Simulation summary

When RuIn3 in P4_2/mnm, no. 136 is calculated with BEEF-vdW, the formation energy is -0.11 eV/atom.
When CoAu7 in Fm-3m, no. 225 is calculated with PET-OMat-S (machine-learned potential) (remark: not the ground state), the formation energy is 0.12 eV/atom.
We ran PBEsol on SnGe4S2Te3 in Cm and found that its formation energy is -0.19 eV/atom.
We ran GAM on HfZr2C2 in Immm and found that its formation energy is -0.25 eV/atom.
We ran PET-OMat-S (machine-learned potential) on Ta5Nb3 in Im-3m, no. 229 and found that its formation energy is 0.00 eV/atom.
When Sr4In2P in I4_1/amd, no. 141 is calculated with BLYP (remark: doubtful: it includes the strain energy of another functional's geometry), the formation energy is -0.68 eV/atom.
We ran HSE06 on Hf6AlGaN in F-43m, no. 216 (remark: doubtful: it includes the strain energy of another functional's geometry) and found that its formation energy is -0.60 eV/atom.
When Ag2Sb2MnS6 in C2/m, no. 12 is calculated with r²SCAN, the formation energy is -0.37 eV/atom.
When Hf2TiSe6 in C2/m is calculated with r2SCAN+D3(BJ), the formation energy is -1.47 eV/atom.
When Y4Rh3Pt in P4/mmm, no. 123 is calculated with rMS-RPBEl (remark: doubtful: it includes the strain energy of another functional's geometry), the formation energy is -0.90 eV/atom.
We ran PBEsol on In4BAs4Sb in R3m, no. 160 and found that its formation energy is 0.13 eV/atom.
When BaAuSn in Pnma, no. 62 is calculated with PET-OMat-S (machine-learned potential), the formation energy is -0.69 eV/atom.